Computed values

Crystal & System & Theory & Shortest Ru-N distance to the leaving ligand in the reactant [Å] & Longest Ru-N distance to the leaving ligand in the reactant [Å] & Total Wiberg-Mayer bond order to the leaving ligand & Bader charge on the leaving ligand in the reactant [e] & Electronic dissociation energy to unrelaxed fragments [kJ/mol] \\
\hline
gas-phase reaction Ru(Me-amd)3 → Ru(Me-amd)2 + Me-amd & Me-amd: N,N'-dimethylacetamidinato & PBE0-D3(BJ) & 2.066 & 2.071 & 0.96 & -0.47 & 468 \\